Computed values

According to DFT-r2SCAN, Mg substituting for Ru at the Σ5 (310)[001] symmetric tilt grain boundary in CsCl-type RuAl (substituting on the most compressed Ru site, one solute atom per 0.84 nm²) (remark: not checked against measurements) has an E_seg relative to a substitutional site in bulk RuAl (negative if bound) of 0.99 eV.